Simulation summary

| crystal | case | functional | remark | 298 K reaction enthalpy [kJ/mol] |
|---|---|---|---|---|
| protonolysis reaction ReF₆ + HN(CH₃)₂ → Re(N(CH₃)₂)F₅ + HF in the gas phase | - | PW6B95-D3(BJ)//ωB97X-D3(BJ) | the same calculation in ωB97M-V missed its lab check on transition metals' reaction enthalpies; strong spin-orbit coupling is left out | -85.2 |
| gas-phase oxidative addition Rh(EtCp)(CO) + HI → RhH(EtCp)I(CO) | - | r2SCAN-D4//ωB97X-D3(BJ) | the same calculation in ωB97M-V missed its lab check on transition metals' reaction enthalpies | -230.0 |
| the gas-phase protolysis Ir(CH3O)F5 + CH3OH → Ir(CH3O)2F4 + HF | - | PBE0-D3(BJ)//ωB97X-D3(BJ) | the same calculation in ωB97M-V missed its lab check on transition metals' reaction enthalpies; strong spin-orbit coupling is left out | -54.5 |
| homogeneous gas reaction in which RuH₂(O)F₂ and AlH₃ swap ligands to yield RuH₃(O)F and AlH₂F | - | CCSD(T)//ωB97X-D3(BJ) | not checked against measurements; a species has a lower, rearranged form | -226.2 |
| gas-phase silylation Hf(N(CH3)2)3Cp + SiH4 → Hf(N(CH3)2)3(SiH3) + CpH | - | PW6B95-D3(BJ)//ωB97X-D3(BJ) | not checked against measurements | 166.9 |
| gas-phase oxidative addition Ru(Me-amd)2(CO) + SiH2Cl2 → RuH(Me-amd)2(SiHCl2)(CO) | Me-amd: N,N'-dimethylacetamidinate | PBE0-D3(BJ)//ωB97X-D3(BJ) | the same calculation in ωB97M-V missed its lab check on transition metals' reaction enthalpies; the bond is only partly broken in the product | -139.3 |
| gas-phase protolysis Nb((CH3)3CN)(N(CH3)2)3 + CH3OH → Nb((CH3)3CN)(N(CH3)2)2(CH3O) + HN(CH3)2 | - | PW6B95-D3(BJ)//ωB97X-D3(BJ) | the same calculation in ωB97M-V missed its lab check on transition metals' reaction enthalpies | -56.3 |
| gas-phase protolysis Nb((CH3)3CN)(N(CH3)2)3 + N2H4 → Nb((CH3)3CN)(N(CH3)2)2(NH2NH) + HN(CH3)2 | - | PBE0-D3(BJ)//ωB97X-D3(BJ) | the same calculation in ωB97M-V missed its lab check on transition metals' reaction enthalpies | -20.7 |